Calculated properties

Pt2ZnGe2 (P-3m1, #164), (11-20)-oriented surface, 8.6 Å film / DFT (r2SCAN) / ⟨d_NN⟩ 2.531 angstrom / film thickness (nucleus to nucleus) 6.703 angstrom / separation of the closest pair of atoms 2.480 angstrom